Simulation summary

formula  space group  method  formation energy [eV/atom]
MgPNS2  I41cd  r2SCAN+rVV10  -0.9